When a Nb_Ge center in diamond-cubic Ge is calculated with DD-RSH-CAM (remark: an unsure finite-size correction; a charge may not be stable; this method missed its lab check on levels), the zero phonon line (hole capture at charge -1) is 0.37 eV. When interstitial Ru in rutile TiO2 in P42/mnm is calculated with HSE06 hybrid DFT (remark: a lower state may be missing; a charge may not be stable; this method missed its lab check on levels), the zero phonon line (hole capture at charge +3) is 1.86 eV, the relaxation energy (hole capture at charge +3) is 0.87 eV, the mean phonon energy (hole capture at charge +3) is 69 meV, the lower bound on the Huang Rhys factor (hole capture at charge +3) is 12.7, the classical barrier to nonradiative capture (hole capture at charge +3) is 0.28 eV and the emission peak if radiative (hole capture at charge +3) is 0.99 eV. When a B_N center in β-Si3N4 (2c site, 3-fold coordinated by silicon, average site–Si distance 1.73 Å) is calculated with DD-RSH-CAM, the zero phonon line (hole capture at charge -1) is 4.33 eV, the relaxation energy (hole capture at charge -1) is 0.99 eV, the mean phonon energy (hole capture at charge -1) is 74 meV, the lower bound on the Huang Rhys factor (hole capture at charge -1) is 13.3, the classical barrier to nonradiative capture (hole capture at charge -1) is 2.83 eV and the emission peak if radiative (hole capture at charge -1) is 3.34 eV. When a Ta_Cd center in wurtzite CdSe is calculated with r2SCAN+rVV10 with HSE06 band edges (remark: an unsure finite-size correction), the zero phonon line (electron capture at charge +3) is 0.92 eV, the relaxation energy (electron capture at charge +3) is 0.24 eV, the mean phonon energy (electron capture at charge +3) is 22 meV, the lower bound on the Huang Rhys factor (electron capture at charge +3) is 11.0, the classical barrier to nonradiative capture (electron capture at charge +3) is 0.47 eV and the emission width at 300 K (electron capture at charge +3) is 0.27 eV. When a Ti_Mg center in cubic MgO in Fm-3m is calculated with DD-RSH-CAM (remark: this method missed its lab check on levels), the zero phonon line (electron capture at charge +2) is 4.49 eV, the relaxation energy (electron capture at charge +2) is 1.47 eV, the mean phonon energy (electron capture at charge +2) is 84 meV, the lower bound on the Huang Rhys factor (electron capture at charge +2) is 17.5, the classical barrier to nonradiative capture (electron capture at charge +2) is 1.55 eV and the emission peak if radiative (electron capture at charge +2) is 3.02 eV. When a Ta_i center in monoclinic B4C in Cm is calculated with r2SCAN with HSE06 band edges (remark: a lower state may be missing; a charge may not be stable), the zero phonon line (hole capture at charge 0) is 2.35 eV, the relaxation energy (hole capture at charge 0) is 0.19 eV, the mean phonon energy (hole capture at charge 0) is 116 meV, the classical barrier to nonradiative capture (hole capture at charge 0) is 6.09 eV and the emission width at 300 K (hole capture at charge 0) is 0.35 eV. We ran HSE06 hybrid DFT on a P_B center in h-BN in P63/mmc and found that its zero phonon line (electron capture at charge +1) is 3.92 eV, its relaxation energy (electron capture at charge +1) is 1.03 eV, its mean phonon energy (electron capture at charge +1) is 100 meV, its lower bound on the Huang Rhys factor (electron capture at charge +1) is 10.3, its classical barrier to nonradiative capture (electron capture at charge +1) is 2.02 eV and its emission peak if radiative (electron capture at charge +1) is 2.89 eV. We ran HSE06 hybrid DFT on a Ta_i center in bixbyite Dy2O3 (remark: a lower state may be missing; an unsure finite-size correction; a charge may not be stable; this method missed its lab check on levels) and found that its zero phonon line (hole capture at charge +4) is 2.77 eV, its relaxation energy (hole capture at charge +4) is 1.14 eV, its mean phonon energy (hole capture at charge +4) is 63 meV, its lower bound on the Huang Rhys factor (hole capture at charge +4) is 18.2, its classical barrier to nonradiative capture (hole capture at charge +4) is 0.59 eV and its emission peak if radiative (hole capture at charge +4) is 1.63 eV. We ran DD-RSH-CAM on a W_i center in cubic BAs in F-43m (remark: a lower state may be missing; this method missed its lab check on levels) and found that its zero phonon line (electron capture at charge +1) is 1.14 eV, its relaxation energy (electron capture at charge +1) is 0.12 eV, its mean phonon energy (electron capture at charge +1) is 39 meV, its lower bound on the Huang Rhys factor (electron capture at charge +1) is 2.9, its classical barrier to nonradiative capture (electron capture at charge +1) is 2.29 eV and its emission peak if radiative (electron capture at charge +1) is 1.03 eV. We ran HSE06 hybrid DFT on a Pt_Si center in low quartz (SiO2) and found that its zero phonon line (electron capture at charge 0) is 4.35 eV, its relaxation energy (electron capture at charge 0) is 1.14 eV, its mean phonon energy (electron capture at charge 0) is 93 meV, its lower bound on the Huang Rhys factor (electron capture at charge 0) is 12.2, its classical barrier to nonradiative capture (electron capture at charge 0) is 2.28 eV and its emission peak if radiative (electron capture at charge 0) is 3.22 eV. When a C_i center in monoclinic ScAl7N8 in Cm (ordered phase of the alloy) is calculated with r2SCAN with HSE06 band edges (remark: a lower state may be missing), the zero phonon line (hole capture at charge 0) is 2.78 eV, the relaxation energy (hole capture at charge 0) is 0.82 eV, the mean phonon energy (hole capture at charge 0) is 118 meV, the lower bound on the Huang Rhys factor (hole capture at charge 0) is 7.0, the classical barrier to nonradiative capture (hole capture at charge 0) is 1.17 eV and the emission width at 300 K (hole capture at charge 0) is 0.74 eV. When a C_Al center in monoclinic GaAl7N8 in Cm (ordered alloy, Wyckoff position 4b, coordinated by 4 N at an average distance of 1.89 Å) is calculated with DD-RSH-CAM (remark: this method missed its lab check on levels), the zero phonon line (hole capture at charge 0) is 4.25 eV, the relaxation energy (hole capture at charge 0) is 1.13 eV, the mean phonon energy (hole capture at charge 0) is 84 meV, the classical barrier to nonradiative capture (hole capture at charge 0) is 2.14 eV, the emission peak if radiative (hole capture at charge 0) is 3.12 eV and the emission width at 300 K (hole capture at charge 0) is 0.75 eV.